Simulation summary

hydroxylated monoclinic HfO2(-111) slab with a terminal OH density of 2.3 nm⁻² and a bridging OH density of 2.3 nm⁻², HfCl4 adsorbed on a full inhibitor layer of (dimethylamino)trimethylsilane (bound by SiMe3(NMe2) + H* → SiC3H9* + C2H7N; 3.1 per nm²), less one molecule per cell,, A = 1.31 nm² per cell by transition-state theory on rev-vdW-DF2//r²SCAN+rVV10 (remark: not checked against measurements; the reference layer relaxed to a lower form; with estimated vibrations) => Arrhenius activation energy of molecular desorption (250 °C) 1.91 eV, log10 of the rate constant of molecular desorption in s⁻¹ (150 °C) -3.7, log10 of the rate constant of molecular desorption in s⁻¹ (250 °C) 0.6, log10 of the rate constant of molecular desorption in s⁻¹ (350 °C) 3.6